Simulation summary

According to PBEsol+SOC, aluminium diboride (space group P6/mmm) has a density of states within about 0.2 eV of the Fermi energy of 0.124 states/eV per atom.

At the r²SCAN level, Cu3Ir4Ga2 (space group P-3m1) shows a density of states within about 0.2 eV of the Fermi energy of 0.707 states/eV per atom.

According to HSE, YAgGa (space group P6₃/mmc) has a density of states within about 0.2 eV of the Fermi energy of 0.475 states/eV per atom.

According to r²SCAN, Zr2VMo (space group Fm-3m) (remark: not the ground state) has a density of states within about 0.2 eV of the Fermi energy of 1.031 states/eV per atom, a Fermi-surface average of v_F of 4.156 10⁵ m/s, a spin polarization near the Fermi level of 11.05 % and a largest atomic spin magnetic moment of 2.555 μB.

According to r2SCAN+SOC, YRh₃Al₂ (space group P6/mmm) has a density of states within about 0.2 eV of the Fermi energy of 0.507 states/eV per atom.

According to optB86b-vdW, Mg₄Au₂In (space group R3̄m) has a density of states within about 0.2 eV of the Fermi energy of 0.348 states/eV per atom.

According to r2SCAN+rVV10, MoNi₅ (space group Cmmm) has a density of states within about 0.2 eV of the Fermi energy of 0.870 states/eV per atom.

At the HSE level, Pt₄Pd₃Al (space group I4/mmm) shows a density of states within about 0.2 eV of the Fermi energy of 0.746 states/eV per atom.

According to GGA-PBEsol, MgZr2Rh3 (space group P4/mmm) (on the lattice of MgTi2Rh3) has a density of states within about 0.2 eV of the Fermi energy of 0.608 states/eV per atom, an unscreened plasma energy averaged over polarisation directions of 4.438 eV, a free-carrier plasma energy in the ab plane of 4.403 eV, a c-axis unscreened plasma energy of 4.508 eV, a (ρλ)_avg over directions of 11.63 10⁻¹⁶ Ω m² and an ab-plane ρ × λ of 11.74 10⁻¹⁶ Ω m².

According to r2SCAN+SOC, MgAuPtAl (space group F4̄3m) has a density of states within about 0.2 eV of the Fermi energy of 0.277 states/eV per atom and a Fermi-surface average of v_F of 11.46 10⁵ m/s.

According to OFR2, NbPd₂ (space group Immm) ((100) in-plane biaxial strain of -3%) has a density of states within about 0.2 eV of the Fermi energy of 0.599 states/eV per atom, a Fermi-surface average of v_F of 4.982 10⁵ m/s, a strain-induced change in total energy of 30.44 meV per atom and a mean in-plane stress σ_∥ (positive = tensile) of -9.957 GPa.

According to HSE, HfPd6In (space group P4/mmm) has a density of states within about 0.2 eV of the Fermi energy of 0.150 states/eV per atom.

According to r²SCAN, Mg6ZnSi (space group Pm-3) (remark: doubtful) has a density of states within about 0.2 eV of the Fermi energy of 0.286 states/eV per atom.

According to GGA-PBEsol, Zr₄Mo (space group I4/m) has a density of states within about 0.2 eV of the Fermi energy of 1.236 states/eV per atom, a G_H of 39.59 GPa, a Young's modulus (Voigt–Reuss–Hill average) of 105.5 GPa, a C11 of 154.5 GPa, a C12 of 80.65 GPa and a C13 of 70.45 GPa.

According to r²SCAN, BaInAl₂Ge (space group Imm2) has a density of states within about 0.2 eV of the Fermi energy of 0.311 states/eV per atom, an unscreened plasma energy averaged over polarisation directions of 4.200 eV and a (ρλ)_avg over directions of 23.19 10⁻¹⁶ Ω m².

At the MS2 level, TiW2TaSi4 (space group Pmm2) (remark: doubtful) shows a density of states within about 0.2 eV of the Fermi energy of 0.399 states/eV per atom.